Calculated properties

Within DFT-r2SCAN, NaSr3Be3(BO3)3F4 (space group R3m) is found to have an ωLO,max of 1384 cm⁻¹.

Ba2MgHfS5 (space group Cmc2_1) was studied in r2SCAN and r2SCAN+rVV10, where its ωLO,max equals 432 cm⁻¹.

Bi4GeTe6S (space group P-3m1) was studied in r2SCAN and r2SCAN+rVV10, where its ωLO,max equals 225 cm⁻¹.

spinel ZnAl2S4 was studied in DFT-r2SCAN, where its ωLO,max equals 478 cm⁻¹.

La2YB10O19 (space group C2) was studied in DFT-PBEsol, where its ωLO,max equals 1472 cm⁻¹.

Within PBEsol+U, Sr2Cu3O4Br2 (space group I4/mmm) is found to have an ωLO,max of 625 cm⁻¹.

Within r2SCAN and r2SCAN+rVV10, Ba2ScAlSe5 (space group Cmc2_1) is found to have an ωLO,max of 417 cm⁻¹.

orthorhombic TbMnO3 was studied in r2SCAN+U and HSE06, where its ωLO,max equals 703 cm⁻¹.

FeAl(BO3)2 (space group R-3) was studied in r2SCAN+U and HSE06, where its ωLO,max equals 1418 cm⁻¹.

ordered Ba0.25Ca0.75F2 (space group Pm-3m) was studied in DFT-r2SCAN, where its ωLO,max equals 434 cm⁻¹.

Within DFT-r2SCAN, CsNO2 (space group P3121) is found to have an ωLO,max of 1350 cm⁻¹.

Within DFT-r2SCAN, BaGaSbO5 (space group C2/c) is found to have an ωLO,max of 815 cm⁻¹.